First-principles data

r2SCAN+rVV10 with HSE06 band edges predicts that the CaF2(111)/GeSb2Te4(0001) interface (remark: this method missed its lab check) has a conduction band offset ΔEc (positive if lower in GeSb2Te4) of 3.79 eV.
r2SCAN+rVV10 with HSE06 band edges predicts that the Te(10-10)/Bi2O2S(021) interface (remark: this method missed its lab check) has a conduction band offset ΔEc (positive if lower in Bi2O2S) of 0.25 eV.
r2SCAN+rVV10 with HSE06 band edges predicts that Pnma SnS(100) on Imma MgB7(001) (remark: this method missed its lab check) has a conduction band offset ΔEc (positive if lower in MgB7) of -0.25 eV.
r2SCAN+rVV10 with HSE06 band edges gives R-3 BiI3(0001) on I41/a CaWO4(112) (remark: this method missed its lab check) a conduction band offset ΔEc (positive if lower in CaWO4) of -2.24 eV.
r2SCAN+rVV10 with HSE06 band edges predicts that the Ba2SnO4(001)/PbCl2(100) interface (remark: this method missed its lab check) has a conduction band offset ΔEc (positive if lower in PbCl2) of 3.55 eV.
r2SCAN+rVV10 with HSE06 band edges predicts that the SnO(001)/Bi4Ge3O12(100) interface (remark: this method missed its lab check) has a conduction band offset ΔEc (positive if lower in Bi4Ge3O12) of -1.19 eV.
r2SCAN+rVV10 with HSE06 band edges gives the Bi2Se3O10(100)/SrCaGe(001) interface (remark: this method missed its lab check) a conduction band offset ΔEc (positive if lower in SrCaGe) of 0.13 eV.
r2SCAN+rVV10 with HSE06 band edges gives the TlBiS2(10-11)/SnO2(100) interface (remark: this method missed its lab check) a conduction band offset ΔEc (positive if lower in SnO2) of 0.36 eV.
r2SCAN+rVV10 with HSE06 band edges predicts that the cubic CdSe(110)/KBiS2(10-14) interface (remark: this method missed its lab check) has a conduction band offset ΔEc (positive if lower in KBiS2) of -0.05 eV.
r2SCAN+rVV10 with HSE06 band edges predicts that the Bi2O2Se(103)/SiS2(110) interface has a conduction band offset ΔEc (positive if lower in SiS2) of -1.50 eV.
r2SCAN+rVV10 with HSE06 band edges gives the MgO(100)/Bi4Ge3O12(110) interface (remark: this method missed its lab check) a conduction band offset ΔEc (positive if lower in Bi4Ge3O12) of 2.03 eV.
r2SCAN+rVV10 with HSE06 band edges gives the SnS(100)/Ba3As14(010) interface (remark: this method missed its lab check) a conduction band offset ΔEc (positive if lower in Ba3As14) of 0.17 eV.
r2SCAN+rVV10 with HSE06 band edges predicts that the Bi2In4S9(001)/ZnGeAs2(110) interface (remark: this method missed its lab check) has a conduction band offset ΔEc (positive if lower in ZnGeAs2) of -0.38 eV.
r2SCAN+rVV10 with HSE06 band edges gives the hexagonal GaN(11-20)/BiNbO4(010) interface (remark: this method missed its lab check) a conduction band offset ΔEc (positive if lower in BiNbO4) of 0.67 eV.
r2SCAN+rVV10 with HSE06 band edges predicts that the cubic CdS(110)/BiInO3(010) interface has a conduction band offset ΔEc (positive if lower in BiInO3) of -1.08 eV.
r2SCAN+rVV10 with HSE06 band edges gives the As2Se3(010)/Pb2ZrTiO6(110) [perovskite (100)] interface (remark: this method missed its lab check) a conduction band offset ΔEc (positive if lower in Pb2ZrTiO6) of -1.22 eV.
r2SCAN+rVV10 with HSE06 band edges gives the Ba3Nb2O8(0001)/AlN(10-10) interface (remark: this method missed its lab check) a conduction band offset ΔEc (positive if lower in AlN) of -2.82 eV.
r2SCAN+rVV10 with HSE06 band edges predicts that the PbS(111)/La2O2S(0001) interface (remark: this method missed its lab check) has a conduction band offset ΔEc (positive if lower in La2O2S) of -2.06 eV.
r2SCAN+rVV10 with HSE06 band edges gives the TlInSe2(110)/K2S(111) interface (remark: this method missed its lab check) a conduction band offset ΔEc (positive if lower in K2S) of -1.72 eV.
r2SCAN+rVV10 with HSE06 band edges predicts that the HfS2(0001)/Bi2GeTe4(0001) interface (remark: this method missed its lab check) has a conduction band offset ΔEc (positive if lower in Bi2GeTe4) of 0.03 eV.
r2SCAN+rVV10 with HSE06 band edges predicts that the Te(10-10)/Bi2Se3O10(11-1) interface (remark: this method missed its lab check) has a conduction band offset ΔEc (positive if lower in Bi2Se3O10) of -0.96 eV.
r2SCAN+rVV10 with HSE06 band edges predicts that the As2O5(100)/BiInO3(110) interface (remark: this method missed its lab check) has a conduction band offset ΔEc (positive if lower in BiInO3) of -0.32 eV.
r2SCAN+rVV10 with HSE06 band edges gives the PbTe(100)/monoclinic Al2O3(100) interface (remark: this method missed its lab check) a conduction band offset ΔEc (positive if lower in Al2O3) of -3.15 eV.
r2SCAN+rVV10 with HSE06 band edges gives the BiOF(001)/Ca2Si(001) interface (remark: this method missed its lab check) a conduction band offset ΔEc (positive if lower in Ca2Si) of -0.53 eV.
r2SCAN+rVV10 with HSE06 band edges gives Pnma LaAsTe(100) on Cmc21 Bi2GeO5(110) (remark: this method missed its lab check) a conduction band offset ΔEc (positive if lower in Bi2GeO5) of -0.08 eV.
r2SCAN+rVV10 with HSE06 band edges predicts that R-3m CdCl2(0001) on R3m GeTe(11-20) (remark: this method missed its lab check) has a conduction band offset ΔEc (positive if lower in GeTe) of 0.05 eV.
r2SCAN+rVV10 with HSE06 band edges predicts that the Te(10-10)/PbSe(110) interface (remark: this method missed its lab check) has a conduction band offset ΔEc (positive if lower in PbSe) of -0.12 eV.
r2SCAN+rVV10 with HSE06 band edges gives R-3 BiI3(01-12) on I4mm BaSrTi2O6(110) [perovskite (100)] (remark: this method missed its lab check) a conduction band offset ΔEc (positive if lower in BaSrTi2O6) of 0.24 eV.
r2SCAN+rVV10 with HSE06 band edges predicts that Fm-3m PbS(110) on Cmcm CaPtO3(110) (remark: this method missed its lab check) has a conduction band offset ΔEc (positive if lower in CaPtO3) of -2.17 eV.
r2SCAN+rVV10 with HSE06 band edges predicts that the PbTe(100)/BaSe3(001) interface (remark: this method missed its lab check) has a conduction band offset ΔEc (positive if lower in BaSe3) of -0.25 eV.
r2SCAN+rVV10 with HSE06 band edges gives the Bi4Si3O12(110)/AlSb(110) interface (remark: this method missed its lab check) a conduction band offset ΔEc (positive if lower in AlSb) of 0.82 eV.
r2SCAN+rVV10 with HSE06 band edges predicts that Fm-3m PbS(110) on Pmc21 AlInN2(100) [wurtzite (11-20)] (remark: this method missed its lab check) has a conduction band offset ΔEc (positive if lower in AlInN2) of -0.75 eV.